Calculated properties

Q: What does PBEsol give for C$_5$Si$_4$Ti (P3m1, No. 156)?
A: The bulk elastic modulus is 208 GPa.

Q: What does r2SCAN+D3(BJ) give for Cr$_2$S$_3$Se (P3m1, No. 156) (P = 8 GPa)?
A: The V/N is 14.9 A^3/atom.